{"compound": "monoclinic Rb5ThO5", "space_group": "C2/m", "method": "HSE06", "computed minimum direct band gap [eV]": 0.61}
{"compound": "monoclinic TlAg2ICl2", "space_group": "P21/m", "method": "HSE06", "computed minimum direct band gap [eV]": 3.28, "bandgap calculated with spin–orbit coupling (SOC) [eV]": 3.14, "computed Eg^dir (with SOC) [eV]": 3.14}